At the BEEF-vdW level, MnCo2Ga3 (P4/mmm) shows a DOS near EF (about ±0.2 eV) of 0.425 states/eV per atom, an electron spin polarization in an energy window around EF of -6.57 % and a largest local spin magnetic moment μ_spin of 2.376 Bohr magnetons. At the r2SCAN+D3(BJ) level, HfTe (P4/nmm) (+3.6% biaxial strain in the (001) plane) shows a DOS near EF (about ±0.2 eV) of 0.535 states/eV per atom, an average electron speed at the Fermi level of 3.118 10⁵ m/s, a strain energy Es of 40.75 meV/atom and a mean in-plane stress σ∥ (positive = tensile) of 7.048 GPa. At the vdW-DF-C09 level, Ru2NiCu5 (P3m1) shows a DOS near EF (about ±0.2 eV) of 0.836 states/eV per atom. According to MS2, Ag2CuSiTe4 (I-42m) has a DOS near EF (about ±0.2 eV) of 0.497 states/eV per atom.